Crystal; Symmetry; Case; Functional; Total net spin on nitrogen atoms [electrons]; Total net spin on silicon atoms [electrons]; Total net spin on tantalum atoms [electrons]
β-Si3N4; P63/m; interstitial Ta, charge +1, spin 1, about S6 symmetry; r2SCAN on HSE06 geometries; 0.38; 0.14; 1.48